crystal; case; theory; remark; quadrupole coupling C_Q of ¹¹⁵In [MHz]; field-gradient asymmetry η
amorphous InGaZnO4; "In atom (bonded to 6 O; 2.66 Å from the defect) at interstitial H (charge +1; as a hydroxyl; nearest metals Zn at 2.4 Å, Zn at 2.5 Å, Zn at 2.5 Å, In at 2.7 Å and Ga at 2.9 Å)"; r2SCAN; "such values missed their lab check, which had only other elements; a learned potential made the glass"; -234; 0.13